Computed values

harmonic transition-state theory on optB88-vdW//rev-vdW-DF2 run on Ru(dmbd)(CO)3* → Ru(CH3C(CH)C(CH2)CH3)(CO)3* + H* step on a ruthenium(10-15) surface precovered with 5.9 CO per nm², 1.69 nm² cell, dmbd: 2,3-dimethylbutadiene (remark: the same calculation in rev-vdW-DF2 missed its lab check on clean surfaces' barriers; may be too fast, as any rise to the separated fragments isn't counted) finished: log10 of the forward rate constant in s⁻¹ (200 °C) = 6.9, log10 of the forward rate constant in s⁻¹ (300 °C) = 8.1, log10 of the forward rate constant in s⁻¹ (400 °C) = 8.9
harmonic transition-state theory on RPBE//rev-vdW-DF2 run on the reaction N2H4* → 2 NH2* on Rh(211) precovered with 1.7 acac per nm², 1.78 nm² cell, acac: acetylacetonate finished: log10 of the forward rate constant in s⁻¹ (200 °C) = 11.9, log10 of the forward rate constant in s⁻¹ (300 °C) = 12.3, log10 of the forward rate constant in s⁻¹ (400 °C) = 12.6, log10 of the backward rate constant in s⁻¹ (300 °C, per site at unit coverages) = -7.5